Computed values

r2SCAN predicts that O at a substitutional site (O_{Si}) in c-Si (charge -1, C2v symmetry, local vibrational mode: the 2nd highest of 2, mostly of atoms other than the defect's O) has a harmonic ¹⁶O → ¹⁸O isotope shift for the defect O atom of -2.3 1/cm. r2SCAN predicts that Si-site vanadium neighboring interstitial H in 4H-SiC (space group P6_3mc, no. 186) (4H polytype, charge 0, Cs symmetry, local vibrational mode: the highest of 3, mainly a stretch of C-H) (remark: rough, as the stretch pulls hard on its neighbours) has a harmonic frequency shift on replacing the defect's hydrogen with deuterium of -761.2 1/cm, a harmonic frequency ratio r = ω(H)/ω(D) for deuterium substitution of the defect's hydrogen of 1.367 and a ¹²C→¹³C isotope shift of the harmonic frequency for one C atom 1.11 Å from the defect's H of -7.1 1/cm. r2SCAN predicts that Si-site B neighboring O-site S (B_{Si}–S_{O}) in α-quartz SiO2 (space group P3_221, no. 154) (charge 0, C1 symmetry, local vibrational mode: the 3rd highest of 4, in a phonon gap) (remark: its lab check passed, but had no case like this) has a ¹¹B→¹⁰B isotope shift of the harmonic frequency for the defect's B atom of 7.6 1/cm. r2SCAN gives C on O's site next to F on O's site in monoclinic HfO2 (space group P21/c) (charge +2, at a 3-fold site of O, C1 symmetry, local vibrational mode: the only one, mainly a stretch of O-C) (remark: its lab check passed, but had no case like this) a ¹²C→¹³C isotope shift of the harmonic frequency for the defect's C atom of -24.5 1/cm and a Δω_harm (¹⁶O → ¹⁸O at an O site 1.46 Å from the defect C) of -12.9 1/cm. r2SCAN gives N-site Si (Si_{N}) in wurtzite GaN (charge 0, Cs but nearly C3v symmetry, local vibrational mode: the highest of 3, mainly a stretch of Ga-Si, in a phonon gap) (remark: its lab check passed, but had no case like this) a Δω_harm (²⁸Si→³⁰Si at defect Si) of -11.7 1/cm. r2SCAN predicts that In-site Al neighboring O-site C (Al_{In}–C_{O}) in cubic In2O3 (charge +2, C1 symmetry, local vibrational mode: the highest of 7) (remark: its lab check passed, but had no case like this; the structure may be metastable in r2SCAN) has a ¹²C→¹³C isotope shift of the harmonic frequency for the defect's C atom of -33.4 1/cm.